Task: estimate the ωB97X-D3(BJ) result for the reactant complex for gas-phase oxidative addition of Si2H6 to Ni(CO)3 to give Ni(SiH3)2(CO)3 (singlet).
Answer: entropy at 298 K and 1 bar relative to the separated reactants -144.9 J/(mol K), Ni-H distance (additional bond between the two reactants) 1.62 Å, Ni-H Mayer bond order (additional bond between the two reactants) 0.31 and total Hirshfeld charge on the first reactant's atoms 0.00 e

Task: estimate the ωB97X-D3(BJ) result for the SiClF3···Al(CH3)2F product complex formed by gas-phase ligand exchange between SiF4 and Al(CH3)2Cl (singlet).
Answer: entropy at 298 K and 1 bar relative to the separated reactants -140.5 J/(mol K), F-Al distance (additional bond between the two reactants) 2.16 Å, F-Al Mayer bond order (additional bond between the two reactants) 0.21 and total Hirshfeld charge on the first reactant's atoms -0.13 e

Task: estimate the ωB97X-D3(BJ) result for the entrance-channel complex of the gas-phase MoCl4 + AlH(CH3)2 → MoHCl3 + Al(CH3)2Cl exchange reaction (triplet).
Answer: entropy at 298 K and 1 bar relative to the separated reactants -181.2 J/(mol K), Mo-Al distance (additional bond between the two reactants) 2.96 Å, Mo-Al Mayer bond order (additional bond between the two reactants) 0.13, Mo-C distance (additional bond between the two reactants) 2.43 Å, Mo-C Mayer bond order (additional bond between the two reactants) 0.49 and total Hirshfeld charge on the first reactant's atoms 0.07 e

Q: What does ωB97X-D3(BJ) give for the reactant complex of the gas-phase reaction HfCp2Cl2 + C6H5OH → Hf(OC6H5)CpCl2 + CpH (singlet; second reactant: a molecular model of a phenolic hydroxyl; surface modeled: an oxidised carbon mask, or a resist)?
A: The entropy at 298 K and 1 bar relative to the separated reactants is -177.4 J/(mol K) and the total Hirshfeld charge on the first reactant's atoms is 0.03 e.

Task: estimate the ωB97X-D3(BJ) result for the reactant complex (RC) for MoO2Br2 + HOSiH2OSiH2OH → MoO2(OSiH2OSiH2OH)Br + HBr in the gas phase (singlet; second reactant: a molecular model of a pair of neighbouring silanols; surface modeled: silica).
Answer: entropy at 298 K and 1 bar relative to the separated reactants -213.5 J/(mol K), Mo-O distance (additional bond between the two reactants) 2.40 Å, Mo-O Mayer bond order (additional bond between the two reactants) 0.22 and total Hirshfeld charge on the first reactant's atoms -0.14 e

Q: What does ωB97X-D3(BJ) give for the post-reaction complex of the gas-phase protolysis PtCl2(CO)2 + HCOOH → Pt(HCOO)Cl(CO)2 + HCl (singlet)?
A: The entropy at 298 K and 1 bar relative to the separated reactants is -151.0 J/(mol K) and the total Hirshfeld charge on the first reactant's atoms is 0.19 e.

Task: estimate the ωB97X-D3(BJ) result for the SiH(CH3)3···BH2CH3 product complex formed by gas-phase ligand exchange between Si(CH3)4 and BH3 (singlet).
Answer: entropy at 298 K and 1 bar relative to the separated reactants -118.4 J/(mol K), Si-B distance (additional bond between the two reactants) 2.28 Å, Si-B Mayer bond order (additional bond between the two reactants) 0.30, Si-H distance (additional bond between the two reactants) 2.08 Å, Si-H Mayer bond order (additional bond between the two reactants) 0.20 and total Hirshfeld charge on the first reactant's atoms 0.15 e

Q: What does ωB97X-D3(BJ) give for the entrance-channel complex of the gas-phase MoO2Cl2 + AlI3 → MoO2ClI + AlClI2 exchange reaction (singlet)?
A: The entropy at 298 K and 1 bar relative to the separated reactants is -174.5 J/(mol K), the O-Al distance (additional bond between the two reactants) is 1.86 Å, the O-Al Mayer bond order (additional bond between the two reactants) is 0.63 and the total Hirshfeld charge on the first reactant's atoms is 0.15 e.

Q: What does ωB97X-D3(BJ) give for an intermediate of the gas-phase reaction Al(CH3CH(CH3)O)(CH3)2 + Si(NH2)4 → Al(CH3)2(NH2) + Si(NH2)3(OCH(CH3)2) (singlet, with both the old and the new bonds; second reactant: a molecular model of an amino group; surface modeled: silicon nitride)?
A: The entropy at 298 K and 1 bar relative to the separated reactants is -212.1 J/(mol K) and the total Hirshfeld charge on the first reactant's atoms is 0.01 e.

Q: What does ωB97X-D3(BJ) give for an intermediate of the gas-phase oxidative addition Rh(acac) + H2 → RhH2(acac) (triplet, with both the old and the new bonds; acac: acetylacetonate) (remark: a ground state's spin is unsure)?
A: The entropy at 298 K and 1 bar relative to the separated reactants is -108.3 J/(mol K).

Task: estimate the ωB97X-D3(BJ) result for the product complex of the gas-phase ligand exchange Cu(acac)2 + SiH2Cl2 → Cu(acac)Cl + SiH2ClOC(CH3)(CHC(CH3)(O)) (doublet; acac: acetylacetonate).
Answer: entropy at 298 K and 1 bar relative to the separated reactants -167.8 J/(mol K), Cu-Cl distance (additional bond between the two reactants) 2.38 Å, Cu-Cl Mayer bond order (additional bond between the two reactants) 0.48, total Hirshfeld charge on the first reactant's atoms 0.39 e and net spin population on the first reactant's atoms 0.87

Q: What does ωB97X-D3(BJ) (ωB97X-V for some structures) give for the reactant complex of the gas-phase oxidative addition MoCp(CO)(NO) + H2O → MoHCp(OH)(CO)(NO) (singlet)?
A: The entropy at 298 K and 1 bar relative to the separated reactants is -140.7 J/(mol K).

Task: estimate the ωB97X-D3(BJ) result for the pre-reactive complex in the gas-phase reaction of TiF4 with (CH3)3CNH2 forming Ti((CH3)3CNH)F3 and HF (singlet).
Answer: entropy at 298 K and 1 bar relative to the separated reactants -157.1 J/(mol K) and total Hirshfeld charge on the first reactant's atoms -0.27 e

Task: estimate the ωB97X-D3(BJ) result for the reactant complex (RC) for the addition reaction WOF4 + SiH2Cl2 → W(SiH2ClO)ClF4 in the gas phase (singlet).
Answer: entropy at 298 K and 1 bar relative to the separated reactants -147.1 J/(mol K) and total Hirshfeld charge on the first reactant's atoms -0.12 e

Task: estimate the ωB97X-D3(BJ) result for the pre-reaction complex for the gas-phase abstraction reaction Ga(C2H5)3 + OH → Ga(CH3CH)(C2H5)2 + H2O (doublet).
Answer: entropy at 298 K and 1 bar relative to the separated reactants -125.5 J/(mol K), Ga-O distance (additional bond between the two reactants) 1.82 Å, Ga-O Mayer bond order (additional bond between the two reactants) 1.08, total Hirshfeld charge on the first reactant's atoms 0.29 e and net spin population on the first reactant's atoms 0.97

Q: What does ωB97X-D3(BJ) give for the product complex of the gas-phase reaction Ru(EtCp)2 + SiH(NH2)3 → RuH(EtCp) + Si(NH2)3(cyclo[C(CH2CH3)CHCHCHCH]) (singlet; second reactant: a molecular model of a hydride on nitride; surface modeled: silicon nitride)?
A: The entropy at 298 K and 1 bar relative to the separated reactants is -198.6 J/(mol K) and the total Hirshfeld charge on the first reactant's atoms is 0.02 e.

Task: estimate the ωB97X-D3(BJ) result for the gas-phase pre-insertion complex of MoCl4 and SiF2 leading to Mo(SiClF2)Cl3 (triplet).
Answer: entropy at 298 K and 1 bar relative to the separated reactants -147.9 J/(mol K), Mo-F distance (additional bond between the two reactants) 2.29 Å, Mo-F Mayer bond order (additional bond between the two reactants) 0.20, total Hirshfeld charge on the first reactant's atoms 0.03 e and net spin population on the first reactant's atoms 1.97

Q: What does ωB97X-D3(BJ) give for the gas-phase TiBr4 + SiH3 abstraction product complex before separation into TiBr3 and SiH3Br (doublet)?
A: The entropy at 298 K and 1 bar relative to the separated reactants is -122.0 J/(mol K), the total Hirshfeld charge on the first reactant's atoms is -0.20 e and the net spin population on the first reactant's atoms is 0.99.

Q: What does ωB97X-D3(BJ) (ωB97X-V for some structures) give for the entrance-channel complex of the gas-phase MoOF4 + Al(CH3)2Cl → MoOClF3 + Al(CH3)2F exchange reaction (singlet)?
A: The entropy at 298 K and 1 bar relative to the separated reactants is -171.3 J/(mol K).

Q: What does ωB97X-D3(BJ) give for an intermediate in the gas-phase ligand metathesis NbBr5 + Al(CH3)2Cl → NbBr4Cl + Al(CH3)2Br (singlet, with both the old and the new bonds)?
A: The entropy at 298 K and 1 bar relative to the separated reactants is -184.4 J/(mol K) and the total Hirshfeld charge on the first reactant's atoms is 0.09 e.

Task: estimate the ωB97X-D3(BJ) result for the reactant complex of the gas-phase oxidative addition Ir(MeCp) + CH3CH2I → Ir(C2H5)(MeCp)I (triplet).
Answer: entropy at 298 K and 1 bar relative to the separated reactants -163.1 J/(mol K), total Hirshfeld charge on the first reactant's atoms -0.20 e and net spin population on the first reactant's atoms 1.83

Q: What does ωB97X-D3(BJ) give for the reactant complex of the gas-phase protolysis WH2Cp2 + HCl → WHCp2Cl + H2 (singlet)?
A: The entropy at 298 K and 1 bar relative to the separated reactants is -126.6 J/(mol K) and the total Hirshfeld charge on the first reactant's atoms is 0.10 e.

Q: What does ωB97X-D3(BJ) give for the reactant complex of the gas-phase reaction Al(CH3CH(CH3)O)(CH3)2 + Si(OH)(NH2)3 → Al(OSi(NH2)3)(CH3)2 + CH3CH(CH3)OH (singlet; second reactant: a molecular model of a silanol on nitride; surface modeled: silicon nitride)?
A: The entropy at 298 K and 1 bar relative to the separated reactants is -218.7 J/(mol K), the Al-N distance (additional bond between the two reactants) is 2.02 Å, the Al-N Mayer bond order (additional bond between the two reactants) is 0.58 and the total Hirshfeld charge on the first reactant's atoms is -0.20 e.

Q: What does ωB97X-D3(BJ) give for the entrance-channel complex of Si(CH3)3(OCH3)(g) + Si(OH)(OSiH3)3(g) → Si(CH3)3(OSi(OSiH3)3)(g) + CH3OH(g) (singlet; second reactant: a molecular model of a lone silanol; surface modeled: silica)?
A: The entropy at 298 K and 1 bar relative to the separated reactants is -188.2 J/(mol K) and the total Hirshfeld charge on the first reactant's atoms is 0.12 e.